Calculations on F_O in amorphous In-Zn oxide (In:Zn = 1:2) (relative to half a molecule each of F2 and O2, electron chemical potential at the CBM, O site with original nearest neighbours Zn at 2.02, 2.04 Å and In at 2.09, 2.16 Å) with HISS (remark: a learned potential made the glass; not checked against measurements; one site in one model) yield an energy required to form the defect in charge state +1 of -1.16 eV. With rev-vdW-DF2, we obtain for Al(C2H5)2Cl on the γ-TiAl(110) surface terminated by Al (remark: some starts fell apart, so it may be short-lived) an Al–Cl bond length in the adsorbate of 2.41 angstrom. Calculations on an O atom (neighbours Ga at 1.91 Å (which has 4 O), Zn at 2.05 Å (4 O), Zn at 2.09 Å (4 O), In at 2.22 Å (4 O); 3.13 Å from the defect) at an O vacancy (charge +1; the missing O was bonded to 2 In and 1 Ga; nearest metals Ga at 1.7 Å, In at 2.1 Å, In at 2.4 Å, Ga at 3.4 Å and Zn at 3.5 Å) in amorphous In-Ga-Zn oxide (In:Ga:Zn = 3:1:2) with HSE06 on r²SCAN geometries (remark: a learned potential made the glass; this form is never the stable one in HSE06) yield a s-like net spin within the atom's PAW radius of 0.006 electrons and a l = 1 projected spin population in the atom's PAW augmentation sphere of 0.040 electrons. Calculations on a C atom (in C10H10ClHf; bonded to H, 2 C and Hf; one of 8 alike) of reacted HfCp2Cl2 (split into C10H10ClHf (on Ru) and Cl (on Ru)) on Ru(0001) (clean surface) (at a coverage of 0.99/nm²) with r²SCAN+rVV10 (remark: other products may be lower) yield an interatomic distance between bonded C and H atoms of 1.08 angstrom, a shortest C–C bond length of 1.41 angstrom, a max. C-C bond distance of 1.42 angstrom, an interatomic distance between bonded C and Hf atoms of 2.51 angstrom and a vertical distance above the highest heavy atom of the adsorbate-free surface of 4.1 angstrom. Calculations on interstitial H near the interface of ZrO2/SiO2 on Si(001) (1.0 Å into the Si from interface 1, the upper (001) face of Si against SiO2, bonded to 2 Si at charge +1, bonded to 1 Zr at charge -1) with r²SCAN (remark: one site in one model; one charge is only metastable; a lower state of another sort isn't counted; its depth differs with its charge; the same calculation in HSE06 missed its lab check) yield a thermodynamic charge-state transition energy (0/-1) from the top of the silicon valence band of -1.03 eV. Calculations on an H atom (neighbours Ga at 1.57 Å (which has 3 O), Zn at 1.93 Å (4 O); nearest O at 2.43 and 2.63 Å) at an O vacancy holding one H (charge 0; as H on metal; the missing O was bonded to 1 Ga and 3 Zn; nearest metals Zn at 1.7 Å, Ga at 1.8 Å, Zn at 2.0 Å, In at 3.2 Å and Ga at 3.5 Å) in amorphous phase of In-Ga-Zn-O with 3:2:1 cation stoichiometry with LAK on r²SCAN geometries (remark: a learned potential made the glass; this form is never the stable one in HSE06) yield a s-like net spin within the atom's PAW radius of 0.001 electrons. With HSE06 on r²SCAN geometries, we obtain for an O atom (bonded to 2 In and 1 Zn; 3.29 Å from the defect) at an O vacancy holding two H (charge 0; as two H on metals; the missing O was bonded to 2 In, 1 Ga and 1 Zn; nearest metals Zn at 2.0 Å, Ga at 2.4 Å, In at 2.5 Å, In at 2.5 Å and Ga at 3.3 Å) in low-density amorphous InGaZnO4 (4.75 g/cm³) (remark: such values missed their lab check; a learned potential made the glass) a ¹⁷O QCC (C_Q) of 5.20 MHz. With r²SCAN, we obtain for an O atom (bonded to 4 In; 3.12 Å from the defect) at an O vacancy holding one H (charge -1; as H on metal; the missing O was bonded to 4 In; nearest metals Ga at 1.7 Å, In at 1.7 Å, In at 1.8 Å, In at 3.2 Å and Zn at 3.6 Å) in amorphous phase of In-Ga-Zn-O with 4:1:1 cation stoichiometry (remark: such values missed their lab check; a learned potential made the glass; it may ionize in a larger cell; metals trap two of the electrons, and in HSE06 such forms are almost never as stable as charge +1) a ¹⁷O QCC (C_Q) of 1.73 MHz and an asymmetry parameter η of the electric field gradient tensor of 0.20. With r²SCAN+rVV10, we obtain for SiH4 adsorbed on bare Cu(110) (coverage 0.93 per nm², intact) (remark: at best metastable, as a reacted form is lower in r2SCAN+rVV10) a minimum Si-Cu distance between adsorbate Si and surface Cu of 2.33 angstrom, a minimum H-Cu distance between adsorbate H and surface Cu of 1.59 angstrom and a largest Δd(Si-H) on adsorption of 0.217 angstrom. Calculations on the gas-phase dissociative ionization e⁻ + SiMe3(CF3) → SiMe2(CF3)⁺ + CH3 + 2 e⁻ with ωB97M-V//ωB97X-D3(BJ) (remark: not checked against measurements) yield a thermochemical threshold E_th(0 K) of 11.21 eV. With LC-ωPBE, we obtain for a Ge dangling bond with mixed back-bonding (two Si, one Ge) near SiO2-covered relaxed Si0.25Ge0.75(001) (1.4 Å into the Si0.25Ge0.75 from interface 1, total charge 0, reaction: Ge• + H2O → Ge-OH + H) (remark: one path at one site in one model; the released atom ends up bonded, not free; not checked against measurements) a forward activation energy of 1.66 eV, a backward barrier of 1.14 eV and a ΔE_rxn of 0.52 eV. Calculations on gaseous TiCpMe2⁺ (cation of: (cyclopentadienyl)dimethyltitanium) with ωB97M-V//ωB97X-D3(BJ) yield a multiplicity of the most stable spin state of 1.